DFT results

Crystal  Space group  Method  Remark  Total energy with respect to the P213 structure [meV per atom]
PtTi  P4/mmm  RPA@r2SCAN  doubtful: it includes the strain energy of another functional's geometry  -101.9
FeSi  F-43m, no. 216  DFT (LDA)  doubtful  1390
CO  Fm-3m, no. 225  MACE-MPA-0 (machine-learned potential)  doubtful: it includes the strain energy of another functional's geometry  2701
TaGe  P63/mmc  DFT-HSE06  doubtful: it includes the strain energy of another functional's geometry  219.2